Calculated properties

Calculations on GeSiF8 (P-421m) with r2SCAN+D4 yield a total magnetic moment per atom of 0.00 μ_B/atom.
With PBE, we obtain for PdTbSb (No. 186) (remark: 4f moments left out) a total magnetic moment per atom of 0.00 μ_B/atom.
Calculations on TcCsH8 (No. 9) with r2SCAN yield a total magnetic moment per atom of 0.00 μ_B/atom.
With r2SCAN0, we obtain for Li4RbF5 (No. 82) a total magnetic moment per atom of 0.00 μ_B/atom.